Computed values

Q: What does r2SCAN+SOC give for neutral antisite Cu on the Y sublattice in YCuSi (P6̄m2) (36 atoms per supercell, pure elements as reference) (remark: doubtful: it includes the strain energy of another functional's geometry)?
A: The defect formation energy is 4.25 eV.

Q: What does r2SCAN+rVV10 give for a neutral Ta vacancy defect (site 1 of 2) in Ta₂WMoSe₈ (P1) (24 atoms per supercell, pure elements as reference)?
A: The defect formation energy is 4.89 eV.

Task: estimate the optB88-vdW result for a neutral Ti vacancy defect in Ti₂Ir₂In (P4/mbm) (30 atoms per supercell, pure elements as reference) (remark: doubtful: it includes the strain energy of another functional's geometry).
Answer: defect formation energy 3.45 eV

Task: estimate the DFT-HSE06 result for a neutral O vacancy defect (next to 2 Ni and 2 Zn) in NiZn₂O₄ (Imma) (28 atoms per supercell, pure elements as reference) (remark: doubtful: it includes the strain energy of another functional's geometry).
Answer: defect formation energy 0.26 eV